Computed values

* BaNi₂(AsO₄)₂ (space group R-3, rhombohedral): r2SCAN+U rms displacement of Ba along c at 298 K 0.116 angstrom, root-mean-square displacement of barium perpendicular to the c axis at 298 K 0.100 angstrom, rms displacement of Ni along c at 298 K 0.087 angstrom, root-mean-square displacement of nickel perpendicular to the c axis at 298 K 0.066 angstrom, rms displacement of As along c at 298 K 0.075 angstrom, root-mean-square displacement of arsenic perpendicular to the c axis at 298 K 0.064 angstrom